Relaxed structures from a DFT study of these cases:
- an O dangling bond (backed by two Hf) with F in place of the O near the interface of amorphous HfO2 on monolayer WS2
- an O dangling bond (backed by two Hf) near the interface of amorphous HfO2 on monolayer WS2

They can include metastable forms and reference structures, such as a clean host or a free molecule. Learned potentials proposed many of the starting structures, and made any amorphous part.

A periodic cell (FH7Hf46O95S32W16), relaxed in r2SCAN+rVV10:
197
Lattice="12.6808 0 0 0 10.9819 0 0 0 19.6542" pbc="T T T"
S 1.352 1.41 1.524
S 4.5 1.415 1.528
S 7.67 1.412 1.494
S 10.868 1.416 1.52
S 9.278 4.139 1.49
S 12.457 4.142 1.51
S 2.925 4.151 1.547
S 6.084 4.151 1.508
S 1.359 6.896 1.505
S 4.493 6.915 1.539
S 7.672 6.896 1.484
S 10.864 6.883 1.47
S 2.943 9.66 1.516
S 6.088 9.659 1.53
S 9.277 9.669 1.498
S 12.465 9.655 1.478
W 9.267 5.981 3.038
W 10.877 8.722 3.025
W 2.925 0.497 3.098
W 6.095 0.501 3.084
W 9.262 0.505 3.06
W 12.447 0.483 3.075
W 1.343 3.233 3.104
W 4.516 3.24 3.097
W 7.685 3.244 3.057
W 10.86 3.249 3.078
W 2.929 5.986 3.097
W 6.098 5.988 3.068
W 12.448 5.982 3.058
W 1.353 8.728 3.061
W 4.515 8.738 3.095
W 7.681 8.726 3.052
S 7.683 1.421 4.634
S 10.837 1.403 4.634
S 6.115 4.165 4.636
S 9.265 4.168 4.625
S 12.436 4.173 4.645
S 1.339 6.904 4.641
S 7.694 6.902 4.614
S 10.843 6.898 4.59
S 6.117 9.645 4.65
S 9.285 9.621 4.574
S 12.445 9.619 4.605
S 1.323 1.393 4.652
S 4.515 1.41 4.662
S 2.938 4.157 4.67
S 4.528 6.901 4.651
S 2.922 9.639 4.652
H 9 10.098 6.706
H 11.234 7.429 7.005
O 2.474 2.032 7.243
H 8.997 3.405 7.178
O 11.874 10.652 7.287
O 12.04 2.571 7.351
H 6.279 5.423 7.438
O 12.114 7.506 7.392
O 9.125 10.78 7.376
Hf 10.701 1.191 7.57
O 1.576 4.758 7.629
O 6.693 6.295 7.566
O 3.625 6.616 7.642
O 5.312 3.869 7.8
O 4.292 9.785 7.841
O 8.924 2.806 7.942
O 1.889 9.77 7.988
Hf 3.083 0.515 8.342
O 5.153 1.086 8.282
Hf 3.579 4.723 8.284
Hf 1.024 2.848 8.357
O 10.997 4.976 8.369
Hf 12.635 9.281 8.43
O 7.548 8.962 8.503
Hf 0.089 5.814 8.59
Hf 6.572 2.585 8.678
Hf 3.24 8.211 8.659
Hf 5.961 10.197 8.872
O 1.282 7.503 9.084
O 7.482 0.669 9.275
O 1.021 1.107 9.318
Hf 7.184 7.026 9.281
O 9.097 6.424 9.447
O 10.686 8.837 9.436
Hf 9.08 10.048 9.432
O 10.449 0.713 9.467
O 2.968 3.189 9.594
O 7.454 4.403 9.58
Hf 9.588 4.392 9.635
O 5.279 8.073 9.598
O 0.584 4.252 9.929
O 3.685 5.55 10.169
O 3.15 0.176 10.346
O 0.426 9.694 10.384
O 5.931 2.535 10.544
O 12.168 6.538 10.47
O 11.106 3.183 10.603
O 3.042 8.283 10.793
O 5.772 10.563 10.806
O 8.424 8.529 10.879
O 8.54 2.65 11.037
Hf 10.194 7.344 10.97
O 6.486 6.22 11.121
Hf 1.149 0.517 11.213
Hf 0.864 7.925 11.203
Hf 4.602 6.957 11.328
O 8.86 10.92 11.344
Hf 10.294 1.562 11.35
O 10.235 5.329 11.407
Hf 7.086 1.061 11.453
Hf 2.916 3.992 11.452
Hf 6.83 4.159 11.578
Hf 12.18 4.668 11.66
Hf 4.019 10.177 11.883
O 1.501 5.437 11.985
O 1.771 2.301 12.11
O 12.027 0.753 12.233
O 11.621 8.258 12.16
O 4.864 4.263 12.293
O 5.228 8.594 12.511
O 2.057 10.238 12.517
Hf 8.249 9.29 12.792
O 9.268 7.386 13.021
O 4.523 0.62 13.083
O 6.839 2.435 13.067
O 8.182 4.676 13.06
O 1.496 7.884 13.063
O 3.747 6.553 13.173
O 7.123 10.873 13.211
O 9.793 1.691 13.331
O 12.289 3.572 13.392
O 9.942 9.824 13.561
O 2.776 4.02 13.696
O 12.179 6.146 13.664
Hf 1.787 6.072 14.014
Hf 11.053 7.931 14.095
Hf 11.168 0.357 14.176
Hf 1.318 2.595 14.164
O 6.015 5.953 14.219
Hf 8.525 3.015 14.311
Hf 8.047 6.283 14.419
Hf 5.024 7.752 14.363
O 7.182 8.315 14.427
Hf 1.601 9.451 14.411
Hf 5.889 0.889 14.479
Hf 4.633 4.465 14.456
O 12.241 9.578 14.596
O 1.699 0.545 14.693
O 3.557 9.106 14.864
O 4.785 2.511 15.164
Hf 11.559 4.778 15.188
O 9.982 6.159 15.168
O 0.939 4.567 15.338
O 12.431 1.766 15.385
O 1.387 7.532 15.407
O 10.176 3.27 15.491
O 7.808 4.528 15.541
O 3.436 5.812 15.502
O 7.516 1.791 15.571
O 5.707 10.297 15.701
O 10.171 0.54 15.848
O 9.897 8.707 15.918
O 2.26 2.598 16.133
O 11.975 6.589 16.394
O 5.24 7.794 16.392
O 7.847 6.92 16.508
O 5.299 4.511 16.633
Hf 7.085 8.891 16.62
Hf 1.267 0.729 16.745
O 1.636 9.678 16.672
Hf 3.896 9.517 16.875
Hf 11.207 2.113 17.075
Hf 4.225 2.463 17.127
Hf 10.155 7.115 17.134
O 11.832 4.112 17.167
O 8.066 10.53 17.21
O 3.335 0.538 17.326
Hf 1.225 3.997 17.311
Hf 7.171 5.064 17.349
Hf 0.818 7.74 17.266
O 12.059 0.136 17.448
Hf 10.245 10.193 17.396
Hf 7.738 1.569 17.543
Hf 3.802 6.004 17.47
O 3.064 7.923 17.833
O 1.618 5.937 17.868
O 5.791 1.575 17.953
O 0.537 2.232 18.04
O 11.584 8.461 17.966
O 3.251 4.012 18.072
O 9.735 1.282 18.229
O 7.81 3.456 18.172
O 5.651 9.424 18.173
F 9.2 5.684 18.253
O 8.93 8.493 18.286
O 5.667 6.114 18.546
H 5.851 10.285 18.57
H 5.825 6.941 19.018
H 8.798 8.357 19.23

A periodic cell (FH7Hf46O95S32W16), relaxed in HSE06+D3(BJ):
197
Lattice="12.6808 0 0 0 10.9819 0 0 0 19.6542" pbc="T T T"
S 1.281 1.373 1.535
S 4.437 1.377 1.536
S 7.61 1.376 1.519
S 10.798 1.381 1.545
S 2.857 4.112 1.549
S 6.023 4.115 1.523
S 9.211 4.109 1.516
S 12.384 4.109 1.525
S 1.287 6.862 1.516
S 4.43 6.878 1.546
S 7.61 6.864 1.51
S 10.795 6.853 1.499
S 2.873 9.624 1.525
S 6.024 9.62 1.543
S 9.205 9.63 1.534
S 12.39 9.622 1.5
W 10.808 8.688 3.043
W 12.382 0.45 3.081
W 2.858 0.462 3.092
W 6.028 0.464 3.084
W 9.195 0.47 3.075
W 1.277 3.198 3.097
W 4.448 3.204 3.088
W 7.618 3.209 3.065
W 10.794 3.216 3.085
W 2.861 5.949 3.086
W 9.2 5.948 3.053
W 12.381 5.948 3.062
W 6.031 5.951 3.07
W 1.284 8.693 3.06
W 4.447 8.702 3.089
W 7.61 8.691 3.066
S 1.265 1.361 4.638
S 4.446 1.375 4.642
S 7.611 1.386 4.628
S 10.778 1.372 4.628
S 2.87 4.122 4.644
S 6.04 4.127 4.622
S 9.197 4.132 4.621
S 12.376 4.138 4.632
S 1.278 6.868 4.622
S 4.454 6.864 4.631
S 7.621 6.864 4.611
S 10.781 6.863 4.592
S 2.854 9.605 4.633
S 6.04 9.611 4.638
S 9.213 9.586 4.579
S 12.384 9.587 4.599
H 9.03 10.114 6.698
H 11.273 7.441 6.961
O 2.478 2.041 7.241
H 9.005 3.413 7.162
O 11.883 10.668 7.281
O 12.047 2.58 7.354
O 12.137 7.526 7.372
O 9.142 10.787 7.374
H 6.295 5.44 7.467
Hf 10.713 1.203 7.566
O 1.592 4.776 7.638
O 6.723 6.303 7.58
O 3.629 6.631 7.67
O 5.323 3.896 7.825
O 4.298 9.81 7.847
O 8.939 2.823 7.925
O 1.898 9.791 7.98
Hf 3.086 0.534 8.34
O 5.164 1.105 8.282
Hf 3.591 4.743 8.312
Hf 1.035 2.869 8.351
O 11 5.019 8.358
Hf 12.643 9.298 8.421
O 7.554 8.99 8.512
Hf 0.097 5.835 8.587
Hf 6.581 2.605 8.686
Hf 3.242 8.24 8.653
Hf 5.969 10.227 8.871
O 1.281 7.534 9.081
O 7.491 0.685 9.277
O 1.05 1.133 9.321
Hf 7.198 7.06 9.284
O 10.699 8.847 9.429
Hf 9.096 10.063 9.43
O 10.455 0.727 9.463
O 9.098 6.437 9.46
O 2.96 3.219 9.607
O 7.486 4.387 9.591
Hf 9.611 4.414 9.627
O 5.292 8.093 9.594
O 0.553 4.267 9.902
O 3.716 5.544 10.201
O 3.164 0.187 10.346
O 0.437 9.721 10.375
O 12.199 6.555 10.475
O 5.952 2.547 10.554
O 11.101 3.2 10.61
O 3.055 8.294 10.774
O 5.785 10.575 10.804
O 8.452 8.544 10.882
Hf 10.217 7.356 10.962
O 8.55 2.648 11.06
O 6.489 6.223 11.103
Hf 1.172 0.535 11.211
Hf 0.877 7.961 11.198
Hf 10.305 1.574 11.349
Hf 4.617 6.987 11.316
O 8.875 10.93 11.341
O 10.262 5.35 11.396
Hf 7.102 1.071 11.456
Hf 2.968 3.989 11.484
Hf 6.858 4.164 11.586
Hf 12.203 4.678 11.653
Hf 4.041 10.204 11.887
O 1.525 5.402 11.991
O 1.806 2.305 12.122
O 12.046 0.775 12.223
O 11.641 8.27 12.15
O 4.905 4.242 12.323
O 5.22 8.606 12.515
O 2.075 10.243 12.507
Hf 8.281 9.305 12.793
O 9.291 7.405 13.022
O 1.53 7.883 13.049
O 4.558 0.643 13.075
O 6.873 2.437 13.077
O 8.203 4.688 13.071
O 3.779 6.542 13.162
O 7.142 10.877 13.205
O 9.822 1.704 13.33
O 12.32 3.59 13.389
O 9.97 9.838 13.557
O 2.809 4.024 13.709
O 12.208 6.162 13.673
Hf 1.809 6.076 14.005
Hf 11.075 7.951 14.082
Hf 11.2 0.372 14.164
Hf 1.341 2.606 14.164
O 6.045 5.967 14.226
Hf 8.558 3.03 14.313
Hf 8.077 6.3 14.43
Hf 5.039 7.751 14.358
O 7.201 8.325 14.421
Hf 1.624 9.453 14.403
Hf 5.921 0.909 14.472
Hf 4.663 4.48 14.465
O 12.271 9.595 14.564
O 1.716 0.546 14.69
O 3.579 9.109 14.86
O 4.817 2.521 15.175
Hf 11.592 4.794 15.191
O 10.02 6.189 15.169
O 0.97 4.569 15.335
O 12.46 1.773 15.376
O 1.386 7.541 15.393
O 10.21 3.288 15.48
O 7.846 4.55 15.547
O 3.466 5.838 15.495
O 7.546 1.806 15.57
O 5.728 10.314 15.693
O 10.208 0.55 15.838
O 9.974 8.714 15.912
O 2.285 2.596 16.129
O 12.011 6.553 16.441
O 5.256 7.816 16.389
O 7.869 6.951 16.516
O 5.326 4.535 16.628
Hf 7.082 8.915 16.611
Hf 1.296 0.732 16.737
O 1.665 9.68 16.661
Hf 3.91 9.518 16.869
Hf 11.241 2.113 17.065
Hf 4.25 2.454 17.13
Hf 10.204 7.132 17.141
O 11.869 4.095 17.16
O 8.096 10.529 17.197
O 3.355 0.541 17.326
Hf 1.254 3.993 17.306
Hf 0.855 7.733 17.263
O 12.088 0.147 17.443
Hf 7.2 5.078 17.351
Hf 10.282 10.202 17.379
Hf 7.766 1.574 17.539
Hf 3.825 6.003 17.469
O 3.081 7.924 17.827
O 1.663 5.929 17.867
O 5.819 1.573 17.951
O 0.574 2.229 18.032
O 11.645 8.466 17.959
O 3.28 4.008 18.061
O 9.759 1.287 18.212
O 7.819 3.46 18.163
F 9.232 5.693 18.243
O 5.663 9.464 18.165
O 9.018 8.52 18.299
H 5.846 10.34 18.524
O 5.685 6.105 18.552
H 5.845 6.885 19.087
H 8.921 8.439 19.249
